First-principles data

When NbO [Pm$\bar{3}$m, cubic] ([111] axis strained uniaxially by +1%) is calculated with MS2, the density of states N(E) averaged over approximately E$_{F}$ ± 0.2 eV is 0.359 states/eV per atom, the strain energy E$_{s}$ is 1.054 meV atom⁻¹ and the σ (uniaxial, tension positive) is 3.001 GPa. We ran r2SCAN+SOC on HfTaGaC [P$\bar{3}$m1, trigonal] and found that its formation energy from the elements is -0.7 eV/atom. When NaBiSn$_{2}$O$_{6}$ [Imm2, orthorhombic] is calculated with DFT-r2SCAN (remark: without LO-TO splitting), the top zone-centre optical mode is 737 cm⁻¹. We ran GLLB-SC on In$_{2}$AlN$_{3}$ [P3m1, trigonal] (-1.5% strain along [0001], no Poisson relaxation) and found that its calculated direct band gap is 1.248 eV. When Cs$_{2}$MgPbS$_{4}$ [I$\bar{4}$2m, tetragonal] is calculated with PBEsol+D3, the V/N is 29 Å³/atom. When Fe$_{5}$Co [Cmmm, orthorhombic] (at the lattice parameters of Fe$_{5}$Ir) is calculated with DFT-PBEsol, the frequency of the lowest Γ-point optical mode (negative values denote imaginary frequencies) is 166.7 cm⁻¹. When TaIr$_{5}$ [Cmmm, orthorhombic] is calculated with DFT-HSE06, the density of states N(E) averaged over approximately E$_{F}$ ± 0.2 eV is 0.387 states/eV per atom. We ran DFT-PBEsol on chalcopyrite CdGeAs$_{2}$ and found that its a-axis length is 5.942 Å, its unit-cell parameter c is 11.31 Å, its ρ$_{calc}$ is 5.569 g/cm^3, its mean distance to the closest neighbouring atom is 2.491 Å and its mean bond length at the Cd site for 4-fold coordination is 2.623 Å. Experiment gives it a = 5.943, c = 11.217 Å (tetragonal) and a density of 5.613 g/cm³ (chalcopyrite, X-ray). When MgHg$_{2}$Te$_{3}$ [Imm2, orthorhombic] is calculated with OFR2, the formation energy from the elements is -0.4 eV/atom. When Sr2AuAl [R3m] is calculated with r2SCAN+D3(BJ)-ATM+SOC, the formation energy from the elements is -0.5 eV/atom. When La$_{5}$LuIn$_{2}$N$_{2}$ [I4/mmm, tetragonal] is calculated with DFT-HSE06, the calculated band gap is 0.0 eV. We ran PET-OMat-S (machine-learned potential) on La2AgAuIn2Ga4 [C2] and found that its frequency of the lowest Γ-point optical mode (negative values denote imaginary frequencies) is 37.49 cm⁻¹.